Calculated properties

When TiCu2Ni3 (Imm2, no. 44) is calculated with LDA, the density of states N(E) averaged over approximately EF ± 0.4 eV is 0.691 states/eV per atom and the mixing enthalpy with respect to F-43m TiCu5 and F-43m TiNi5 is 0.283 meV atom⁻¹.